Task: estimate the r2SCAN+rVV10 result for C16H14Cl3N3O (space group P-1).
Answer: energy separation ΔE to the next valence band 0.04 eV